Within PBEsol, tetragonal Ni3Al4 in P4/mmm is found to have a resistivity at 300 K of a square wire 8 nm wide of 16.2 μΩ cm.

Within PBEsol, RhHg2 in P4/mmm is found to have a resistivity at 300 K of a square wire 8 nm wide of 20.1 μΩ cm.

hexagonal La2Al2I in P63/mmc was studied in PBEsol, where its resistivity at 300 K of a square wire 8 nm wide equals 43.0 μΩ cm.

hexagonal SrPd3Zn2 in P6/mmm was studied in PBEsol, where its resistivity at 300 K of a square wire 8 nm wide equals 8.9 μΩ cm.

Within PBEsol, Co3Cu2Be2Al2 in I4mm is found to have a resistivity at 300 K of a square wire 8 nm wide of 16.8 μΩ cm and a product of density and phonon-limited resistivity at 300 K of 45.4 μΩ cm g/cm³.

tetragonal ZrIn in P4/mmm was studied in PBEsol, where its resistivity at 300 K of a square wire 8 nm wide equals 20.3 μΩ cm.

Within PBEsol, TcRh in R-3m is found to have a resistivity at 300 K of a square wire 8 nm wide of 14.4 μΩ cm.

tetragonal HfZnAl2 in P4/mmm was studied in PBEsol, where its resistivity at 300 K of a square wire 8 nm wide equals 23.1 μΩ cm.

trigonal CaZr2N3 in P-3m1 was studied in PBEsol, where its resistivity at 300 K of a square wire 8 nm wide equals 47.0 μΩ cm.

Ti2TlC MAX phase was studied in PBEsol, where its resistivity at 300 K of a square wire 8 nm wide equals 20.0 μΩ cm.

Within PBEsol, rhombohedral LiTi3P4 in R-3m is found to have a resistivity at 300 K of a square wire 8 nm wide of 73.3 μΩ cm.

Within PBEsol, MoP in P-6m2 is found to have a resistivity at 300 K of a square wire 8 nm wide of 16.4 μΩ cm.

Within PBEsol, trigonal Y2PI2 in P-3m1 is found to have a resistivity at 300 K of a square wire 8 nm wide of 36.4 μΩ cm.

Within PBEsol, orthorhombic ReTc in Pmma is found to have a resistivity at 300 K of a square wire 8 nm wide of 16.9 μΩ cm.

Within PBEsol, tetragonal K2Cd2SnP in P4mm is found to have a resistivity at 300 K of a square wire 8 nm wide of 27.5 μΩ cm.

Within PBEsol, tetragonal YbNi2P2 in I4/mmm is found to have a resistivity at 300 K of a square wire 8 nm wide of 15.9 μΩ cm.